CdHgMg5S7 (R3m) by PET-OMAD-S+D3(BJ) (machine-learned potential) (remark: without LO-TO splitting) => top zone-centre optical mode 405 1/cm
RuRbKS2Cl4 (I-4m2, tetragonal) by PBEsol (remark: without LO-TO splitting) => top zone-centre optical mode 451 1/cm
NbRuAl (P-6m2) by r2SCAN (remark: without LO-TO splitting) => top zone-centre optical mode 364 1/cm
Ag3Mg2BiO6 (C2/m) by HSE06 (remark: without LO-TO splitting) => top zone-centre optical mode 633 1/cm